* GaN, complex of a substitutional As impurity at the N site and a substitutional As impurity at the N site, M<sub>tot</sub> = 1 μ_B at q = +1, M<sub>tot</sub> = 0 μ_B at q = 0: DD-r2SCAN (remark: such barriers missed their lab check, and real ones can be far lower) E<sub>b</sub>,n (classical, CC diagram, q = +1 before capture) 0.79 eV, ΔE<sub>b</sub> for e⁻ capture (Marcus), initial charge state +1 1.16 eV, Marcus barrier for hole capture in charge state 0 0.30 eV
* monoclinic HfO<sub>2</sub> (#14), complex of a substitutional La impurity at the Hf site and a substitutional Zr impurity at the Hf site, M<sub>tot</sub> = 1 μ_B at q = 0, M<sub>tot</sub> = 0 μ_B at q = -1: DD-r2SCAN (remark: the host also self-traps holes; from an extrapolated curve; such barriers missed their lab check, and real ones can be far lower) ΔE<sub>b</sub> for hole capture, q = -1 (classical, from potential energy curves along the configuration coordinate) 0.00 eV, Marcus barrier for hole capture in charge state -1 0.01 eV
* AlN, substitutional Os impurity at the Al site, M<sub>tot</sub> = 2 μ_B at q = -1, M<sub>tot</sub> = 3 μ_B at q = -2: DD-r2SCAN (remark: a lower electronic state was found; the carrier changes its orbital on the way; such barriers missed their lab check, and real ones can be far lower) E<sub>b</sub>,n (classical, CC diagram, q = -1 before capture) 0.03 eV, ΔE<sub>b</sub> for e⁻ capture (Marcus), initial charge state -1 0.06 eV
* alpha-quartz GeO<sub>2</sub> (#152), interstitial H atom, M<sub>tot</sub> = 0 μ_B at q = +1, M<sub>tot</sub> = 1 μ_B at q = 0: HISS (remark: one charge is never the lowest (negative U); the carrier changes its orbital on the way; such barriers missed their lab check, and real ones can be far lower) ΔE<sub>b</sub> for hole capture, q = 0 (classical, from potential energy curves along the configuration coordinate) 2.22 eV
* β-Ga<sub>2</sub>O<sub>3</sub> (#12), complex of a substitutional Li impurity at the Ga site and an interstitial H atom, 4-fold O-coordinated Ga site, mean distance 1.84 Å, total magnetic moment 1 μB for q = +2 and 2 μB for q = +1: HSE (remark: the same atoms are lower as another defect; the carrier changes its orbital on the way; from an extrapolated curve; such barriers missed their lab check, and real ones can be far lower) E<sub>b</sub>,n (classical, CC diagram, q = +2 before capture) 0.03 eV
* diamond cubic Si (Fd-3m), Zn on Si's site next to interstitial Cu, net spin 1 μB at charge 0 and 0 μB at charge -1: r²SCAN (remark: from an extrapolated curve; such barriers missed their lab check, and real ones can be far lower) E<sub>b</sub>,n (classical, CC diagram, q = 0 before capture) 0.74 eV
* α-Al<sub>2</sub>O<sub>3</sub>, substitutional Cl impurity at the O site, M<sub>tot</sub> = 1 μ_B at q = 0, M<sub>tot</sub> = 0 μ_B at q = -1: HSE (remark: one charge is never the lowest (negative U); from an extrapolated curve; such barriers missed their lab check, and real ones can be far lower) E<sub>b</sub>,n (classical, CC diagram, q = 0 before capture) 0.10 eV, ΔE<sub>b</sub> for e⁻ capture (Marcus), initial charge state 0 0.11 eV
* HfZrO4 (Pc), Ti on Hf's site, net spin 2 μB at charge +2 and 1 μB at charge +1: HSE (remark: the same atoms are lower as another defect; the host also self-traps holes; such barriers missed their lab check, and real ones can be far lower) ΔE<sub>b</sub> for hole capture, q = +1 (classical, from potential energy curves along the configuration coordinate) 0.13 eV
* 4H-SiC, complex of a substitutional Be impurity at the Si site and a substitutional Cl impurity at the C site, on the hexagonal site of C and the quasi-cubic site of Si, magnetic moment 0 μB at charge +1 and 1 μB at charge 0, metastable configuration at charge +1: r²SCAN (remark: depends on the cell's size; the carrier changes its orbital on the way; from an extrapolated curve; such barriers missed their lab check, and real ones can be far lower) E<sub>b</sub>,n (classical, CC diagram, q = +1 before capture) 0.00 eV